{"formula": "SrMnIrSi2", "sg": "I-4m2", "xc": "DFT (r2SCAN)", "magnetisation μ_0M [T]": 0.35, "spin polarization at E_F [%]": 25}
{"formula": "cubic Cs2NaYbI6", "sg": "#225", "xc": "r²SCAN+rVV10", "magnetisation μ_0M [T]": 0.025, "spin polarization at E_F [%]": -61}
{"formula": "monoclinic CsCr2SnO8", "sg": "#12", "xc": "r²SCAN+U", "magnetisation μ_0M [T]": 0.056, "spin polarization at E_F [%]": 100}
{"formula": "cubic K2LiUBr6", "sg": "#225", "xc": "r²SCAN+U", "magnetisation μ_0M [T]": 0.10}
{"formula": "LaFe9Ge4", "sg": "I4/mcm", "xc": "DFT (r2SCAN)", "magnetisation μ_0M [T]": 1.37, "spin polarization at E_F [%]": -47}
{"formula": "CsCuAmS3", "sg": "Cmcm", "xc": "r²SCAN+rVV10", "magnetisation μ_0M [T]": 0.37, "spin polarization at E_F [%]": 100}
{"formula": "tetragonal Fr3MnBr5", "sg": "#140", "xc": "r²SCAN+U+rVV10", "magnetisation μ_0M [T]": 0.16}
{"formula": "triclinic LiNpO2(PO4)", "sg": "#2", "xc": "r²SCAN+U", "magnetisation μ_0M [T]": 0.097}
{"formula": "Pa4AmO10", "sg": "R-3m", "xc": "DFT (r2SCAN)", "magnetisation μ_0M [T]": 0.30, "spin polarization at E_F [%]": 34}
{"formula": "orthorhombic EuRhIr", "sg": "#74", "xc": "DFT (r2SCAN)", "magnetisation μ_0M [T]": 1.32, "spin polarization at E_F [%]": 74}
{"formula": "monoclinic KCeSiS4", "sg": "#11", "xc": "r²SCAN+rVV10", "magnetisation μ_0M [T]": 0.067}
{"formula": "Gd2CBr", "sg": "P63/mmc", "xc": "DFT (r2SCAN)", "magnetisation μ_0M [T]": 1.99, "spin polarization at E_F [%]": -30}
{"formula": "triclinic SrCu(CO3)2", "sg": "#2", "xc": "r²SCAN+U", "magnetisation μ_0M [T]": 0.099}
{"formula": "Y2Ni16Ga", "sg": "R3m", "xc": "DFT (r2SCAN)", "magnetisation μ_0M [T]": 0.32, "spin polarization at E_F [%]": -63}
{"formula": "orthorhombic Ba7BiTe5", "sg": "#63", "xc": "r²SCAN+rVV10", "magnetisation μ_0M [T]": 0.019, "spin polarization at E_F [%]": 36}
{"formula": "monoclinic Cs2CeU2Se6", "sg": "#12", "xc": "r²SCAN+rVV10", "magnetisation μ_0M [T]": 0.17}